DFT results

HSE06 predicts that Mo₂CF₂ (P-3m1) has a calculated Eg of 1.87 eV.
HSE06 gives Cs₈AuTl₆In₅ (P6₃/m) a calculated Eg of 0.92 eV.
r²SCAN gives Li3Nd3Te2O12 (Ia-3d) (remark: 4f levels left out) a calculated Eg of 4.13 eV.
HSE06 predicts that ordered Cd₀.₇₅Zn₀.₂₅Te (P-43m) has a calculated Eg of 1.71 eV.
HSE06 gives LaYBeSiO₆ (P4/nmm) a calculated Eg of 4.35 eV.
r²SCAN gives Na₅Sc₃Se₄ (P-3m1) a calculated Eg of 0.00 eV.
HSE06 predicts that ordered Rb₂Mg₁.₅Hg₁.₅Te₄ (C2) has a calculated Eg of 2.44 eV.
HSE06 gives Al₉O₁₂(NO₂)F₂ (P1) a calculated Eg of 4.88 eV.
vdW-DF3-opt2 predicts that La₂OTe₄ (Amm2) has a calculated Eg of 0.00 eV.
r²SCAN+rVV10 predicts that BiSnTe₂ (R-3m) has a calculated Eg of 0.00 eV.
Measurements on ZnS (F-43m) find a band gap of 3.6 eV (sphalerite, at Γ). r²SCAN+rVV10 gives zinc-blende ZnS (F-43m) a calculated Eg of 2.69 eV.
r²SCANh gives AcGaO3 (R-3c) a calculated Eg of 4.84 eV.
HSE06 predicts that Cs₃InSbAs (Ima2) has a calculated Eg of 1.19 eV.
HSE06 gives Cd4SeS3 (Pmn21) a calculated Eg of 2.00 eV.
Experiment gives Dy2O3 (Ia-3) a band gap of 4.8 eV. HSE06 predicts that Dy₂O₃ (R-3c) (remark: 4f levels left out) has a calculated Eg of 5.81 eV.
HSE06 gives (P₂Cl₂)(AsCl₃)₄ (P-1) a calculated Eg of 3.10 eV.